A B substitutional on Al next to a N vacancy (B_Al–V_N) in w-AlN (μ_tot(q = -2) = 1 μB, μ_tot(q = -3) = 0 μB, q = -2 in a metastable atomic configuration) was studied in HSE06 (remark: it has rearranged away from the named sites; one charge is never the lowest (negative U); the same atoms are lower as another defect; such barriers missed their lab check, and real ones can be far lower), where its classical barrier for electron capture at charge state -2 (configuration-coordinate diagram) equals 0.02 eV and its Marcus barrier for conduction-band electron capture by the -2 charge state equals 0.02 eV. Within HSE06, a S substitutional on O next to a Ga vacancy (S_O–V_Ga) in β-Ga2O3 (4 O around the Ga site (mean 1.84 Å) and 3 Ga around the O site (mean 1.87 Å), M = 0 μ_B for charge +3, 1 μ_B for charge +2) (remark: it has rearranged away from the named sites; the same atoms are lower as another defect; one charge is never the lowest (negative U); one vibration describes it poorly; the host also self-traps holes; such barriers missed their lab check, and real ones can be far lower) is found to have a classical hole-capture energy barrier from the crossing of the configuration-coordinate curves, initial charge +2 of 0.65 eV. Within HSE06, a Ba substitutional on Hf next to an O vacancy (Ba_Hf–V_O) in monoclinic HfO2 (P21/c) (O site with Hf coordination number 3 and average bond distance 2.08 Å, supercell moment 0 μB for charge +2, 1 μB for charge +1) (remark: one charge is never the lowest (negative U); one vibration describes it poorly; the host also self-traps holes; such barriers missed their lab check, and real ones can be far lower) is found to have a classical hole-capture energy barrier from the crossing of the configuration-coordinate curves, initial charge +1 of 0.46 eV. Within r2SCAN, Sn on Zn's site next to interstitial H in wurtzite ZnO (P63mc) (net spin 1 μB at charge +2 and 0 μB at charge +1) (remark: one charge is never the lowest (negative U); the pair isn't bound at some charges; such barriers missed their lab check, and real ones can be far lower) is found to have a classical hole-capture energy barrier from the crossing of the configuration-coordinate curves, initial charge +1 of 0.14 eV. Interstitial Ag (Ag_i) in alpha-Al2O3 (spin state with total moment 1 μB for defect charge +2 and 0 μB for defect charge +1) was studied in DD-r2SCAN (remark: the same atoms are lower as another defect; from an extrapolated curve; such barriers missed their lab check, and real ones can be far lower), where its classical hole-capture energy barrier from the crossing of the configuration-coordinate curves, initial charge +1 equals 0.48 eV. Within HISS, a Cd substitutional (Cd_Si) in diamond cubic Si (spin state with total moment 1 μB for defect charge -1 and 0 μB for defect charge -2) (remark: such barriers missed their lab check, and real ones can be far lower) is found to have a classical barrier for electron capture at charge state -1 (configuration-coordinate diagram) of 0.08 eV, a Marcus barrier for conduction-band electron capture by the -1 charge state of 0.10 eV and a nonradiative hole capture barrier in the Marcus approximation, charge state -2 before capture of 1.06 eV. Within HSE06, interstitial C (C_i) in monoclinic ZrO2 (P21/c) (μ_tot(q = 0) = 0 μB, μ_tot(q = -1) = 1 μB, q = 0 in a metastable atomic configuration) (remark: one charge is never the lowest (negative U); the host also self-traps holes; from an extrapolated curve; such barriers missed their lab check, and real ones can be far lower) is found to have a classical hole-capture energy barrier from the crossing of the configuration-coordinate curves, initial charge -1 of 1.29 eV. An Al substitutional on Ga next to interstitial F (Al_Ga–F_i) in monoclinic InGaZnO4 (P2/m) (cation-ordered structure, total magnetic moment 3 μB for q = +2 and 2 μB for q = +1) was studied in HSE06 (remark: the same atoms are lower as another defect; the carrier changes its orbital on the way; such barriers missed their lab check, and real ones can be far lower), where its classical hole-capture energy barrier from the crossing of the configuration-coordinate curves, initial charge +1 equals 0.25 eV. Interstitial W (W_i) in zincblende GaAs (F-43m) (spin state with total moment 1 μB for defect charge +1 and 0 μB for defect charge 0) was studied in DD-r2SCAN (remark: such barriers missed their lab check, and real ones can be far lower), where its classical barrier for electron capture at charge state +1 (configuration-coordinate diagram) equals 0.14 eV, its Marcus barrier for conduction-band electron capture by the +1 charge state equals 0.09 eV and its nonradiative hole capture barrier in the Marcus approximation, charge state 0 before capture equals 0.79 eV. Within HSE06, a N substitutional on O (N_O) in tetragonal GeO2 (spin state with total moment 1 μB for defect charge 0 and 0 μB for defect charge -1) (remark: such barriers missed their lab check, and real ones can be far lower) is found to have a classical barrier for electron capture at charge state 0 (configuration-coordinate diagram) of 0.03 eV, a Marcus barrier for conduction-band electron capture by the 0 charge state of 0.03 eV and a nonradiative hole capture barrier in the Marcus approximation, charge state -1 before capture of 0.23 eV. Ru on Ti's site in tetragonal SrTiO3 (I4/mcm) (net spin 2 μB at charge 0 and 1 μB at charge -1) was studied in HISS (remark: the carrier changes its orbital on the way; depends on the cell's size; may include a distortion of the host itself; from an extrapolated curve; such barriers missed their lab check, and real ones can be far lower), where its classical barrier for electron capture at charge state 0 (configuration-coordinate diagram) equals 0.04 eV and its classical hole-capture energy barrier from the crossing of the configuration-coordinate curves, initial charge -1 equals 0.93 eV. Copper substituting for boron in c-boron arsenide (total magnetic moment 1 μB for q = -1 and 0 μB for q = -2) was studied in HSE06 (remark: from an extrapolated curve; such barriers missed their lab check, and real ones can be far lower), where its classical hole-capture energy barrier from the crossing of the configuration-coordinate curves, initial charge -2 equals 1.82 eV. A N substitutional on O (N_O) in zircon-type ZrSiO4 (spin state with total moment 0 μB for defect charge +1 and 1 μB for defect charge 0) was studied in HISS (remark: one charge is never the lowest (negative U); the same atoms are lower as another defect; a lower electronic state was found; the carrier changes its orbital on the way; one vibration describes it poorly; from an extrapolated curve; such barriers missed their lab check, and real ones can be far lower), where its classical barrier for electron capture at charge state +1 (configuration-coordinate diagram) equals 0.00 eV. A Zn substitutional on Ti (Zn_Ti) in anatase TiO2 (I41/amd) (spin state with total moment 1 μB for defect charge +1 and 0 μB for defect charge 0) was studied in HSE06 (remark: the same atoms are lower as another defect; the host also self-traps holes; from an extrapolated curve; such barriers missed their lab check, and real ones can be far lower), where its classical hole-capture energy barrier from the crossing of the configuration-coordinate curves, initial charge 0 equals 0.04 eV and its nonradiative hole capture barrier in the Marcus approximation, charge state 0 before capture equals 0.04 eV. Within DD-r2SCAN, an Al substitutional on Si next to a Zr substitutional on Si (Al_Si–Zr_Si) in α-quartz SiO2 (P3221) (spin state with total moment 1 μB for defect charge 0 and 0 μB for defect charge -1) (remark: the pair isn't bound at some charges; from an extrapolated curve; such barriers missed their lab check, and real ones can be far lower) is found to have a classical hole-capture energy barrier from the crossing of the configuration-coordinate curves, initial charge -1 of 0.64 eV. A C substitutional on O next to interstitial H (C_O–H_i) in c-In2O3 (μ_tot(q = +3) = 0 μB, μ_tot(q = +2) = 1 μB, q = +3 in a metastable atomic configuration) was studied in HISS (remark: it has rearranged away from the named sites; one charge is never the lowest (negative U); from an extrapolated curve; such barriers missed their lab check, and real ones can be far lower), where its classical barrier for electron capture at charge state +3 (configuration-coordinate diagram) equals 0.02 eV. A W substitutional on Hf next to interstitial H (W_Hf–H_i) in HfZrO4 (Pc) (μ_tot(q = +2) = 1 μB, μ_tot(q = +1) = 2 μB, q = +2 in a metastable atomic configuration) was studied in r2SCAN (remark: the pair isn't bound at some charges; such barriers missed their lab check, and real ones can be far lower), where its classical barrier for electron capture at charge state +2 (configuration-coordinate diagram) equals 0.56 eV and its Marcus barrier for conduction-band electron capture by the +2 charge state equals 0.49 eV. A C substitutional next to a C substitutional (C_Ge–C_Ge) in diamond-cubic Ge (Fd-3m) (spin state with total moment 0 μB for defect charge 0 and 1 μB for defect charge -1) was studied in HSE06 (remark: a lower electronic state was found; the pair isn't bound at some charges; one vibration describes it poorly; from an extrapolated curve; such barriers missed their lab check, and real ones can be far lower), where its classical barrier for electron capture at charge state 0 (configuration-coordinate diagram) equals 0.48 eV, its Marcus barrier for conduction-band electron capture by the 0 charge state equals 0.12 eV and its nonradiative hole capture barrier in the Marcus approximation, charge state -1 before capture equals 0.02 eV. A N substitutional on O (N_O) in tetragonal HfSiO4 (I41/amd) (μ_tot(q = +5) = 0 μB, μ_tot(q = +4) = 1 μB, q = +4 in a metastable atomic configuration) was studied in HISS (remark: it has rearranged away from the named sites; the same atoms are lower as another defect; an unsure charge correction; one vibration describes it poorly; such barriers missed their lab check, and real ones can be far lower), where its classical hole-capture energy barrier from the crossing of the configuration-coordinate curves, initial charge +4 equals 1.11 eV. A vanadium substitutional on Mg in cubic MgO (Fm-3m) (spin state with total moment 1 μB for defect charge +2 and 2 μB for defect charge +1) was studied in HSE06 (remark: from an extrapolated curve; such barriers missed their lab check, and real ones can be far lower), where its classical hole-capture energy barrier from the crossing of the configuration-coordinate curves, initial charge +1 equals 0.07 eV. Within HISS, an As substitutional on Si next to a P substitutional on C (As_Si–P_C) in 4H-SiC (hk configuration, C(h) and Si(k) sites, total magnetic moment 1 μ_B for q = +1 and 0 μ_B for q = 0) (remark: one charge is never the lowest (negative U); the same atoms are lower as another defect; from an extrapolated curve; such barriers missed their lab check, and real ones can be far lower) is found to have a classical barrier for electron capture at charge state +1 (configuration-coordinate diagram) of 0.01 eV. A Ni substitutional on Sn (Ni_Sn) in rutile SnO2 (P42/mnm) (spin state with total moment 3 μB for defect charge -1 and 2 μB for defect charge -2) was studied in r2SCAN (remark: the spin is unsure; from an extrapolated curve; such barriers missed their lab check, and real ones can be far lower), where its classical hole-capture energy barrier from the crossing of the configuration-coordinate curves, initial charge -2 equals 0.37 eV. Within r2SCAN, a Ge substitutional next to interstitial H (Ge_C–H_i) in cubic diamond (C) (μ_tot(q = 0) = 1 μB, μ_tot(q = -1) = 0 μB, q = 0 in a metastable atomic configuration) (remark: the pair isn't bound at some charges; such barriers missed their lab check, and real ones can be far lower) is found to have a classical barrier for electron capture at charge state 0 (configuration-coordinate diagram) of 1.15 eV and a Marcus barrier for conduction-band electron capture by the 0 charge state of 1.53 eV. A C substitutional on Si next to a Hf substitutional on Si (C_Si–Hf_Si) in beta-Si3N4 (P63/m) (μ_tot(q = +1) = 1 μB, μ_tot(q = 0) = 0 μB, q = 0 in a metastable atomic configuration) was studied in HSE06 (remark: from an extrapolated curve; such barriers missed their lab check, and real ones can be far lower), where its classical hole-capture energy barrier from the crossing of the configuration-coordinate curves, initial charge 0 equals 0.01 eV. Within r2SCAN, a C substitutional on O (C_O) in hexagonal La2O3 (P-3m1) (μ_tot(q = +1) = 1 μB, μ_tot(q = 0) = 2 μB, q = 0 in a metastable atomic configuration) (remark: one charge is never the lowest (negative U); the host also self-traps holes; from an extrapolated curve; such barriers missed their lab check, and real ones can be far lower) is found to have a classical hole-capture energy barrier from the crossing of the configuration-coordinate curves, initial charge 0 of 1.99 eV and a nonradiative hole capture barrier in the Marcus approximation, charge state 0 before capture of 1.76 eV. A Co substitutional on Al (Co_Al) in rhombohedral perovskite LaAlO3 (spin state with total moment 1 μB for defect charge +1 and 0 μB for defect charge 0) was studied in r2SCAN (remark: such barriers missed their lab check, and real ones can be far lower), where its classical hole-capture energy barrier from the crossing of the configuration-coordinate curves, initial charge 0 equals 0.00 eV and its nonradiative hole capture barrier in the Marcus approximation, charge state 0 before capture equals 0.00 eV. In on the P site (In_P) in cubic InP (F-43m) (spin state with total moment 2 μB for defect charge 0 and 1 μB for defect charge -1) was studied in HISS (remark: from an extrapolated curve; such barriers missed their lab check, and real ones can be far lower), where its classical barrier for electron capture at charge state 0 (configuration-coordinate diagram) equals 0.06 eV and its classical hole-capture energy barrier from the crossing of the configuration-coordinate curves, initial charge -1 equals 0.90 eV. Within HISS, interstitial H (H_i) in c-BN (μ_tot(q = 0) = 1 μB, μ_tot(q = -1) = 0 μB, q = -1 in a metastable atomic configuration) (remark: such barriers missed their lab check, and real ones can be far lower) is found to have a classical barrier for electron capture at charge state 0 (configuration-coordinate diagram) of 0.02 eV and a Marcus barrier for conduction-band electron capture by the 0 charge state of 0.01 eV. Ca on Ga's site next to P on N's site in wurtzite GaN (P63mc) (net spin 1 μB at charge +2 and 0 μB at charge +1, in a metastable form at charge +2) was studied in r2SCAN (remark: it has rearranged away from the named sites; one charge is never the lowest (negative U); one charge would lose its carrier to a band; such barriers missed their lab check, and real ones can be far lower), where its classical hole-capture energy barrier from the crossing of the configuration-coordinate curves, initial charge +1 equals 0.38 eV.